{"formula": "La2O2Te", "sg": "I4/mmm", "case": "substrate: Al(001)", "xc": "DFT-r2SCAN", "strain at the best simple match to Al(001) [%]": 3.3, "strain at the best match to Al(001) that keeps its symmetry [%]": 3.3, "strain at the best simple match to Al(001) that keeps its symmetry [%]": 3.3, "smallest cell that fits Al(001) within 2% [Å²]": 136}